According to DFT-LDA, a 2D sheet of indium niobium oxide InNbO3 (R-3) (4-layer slab) has an EA of 3.62 eV.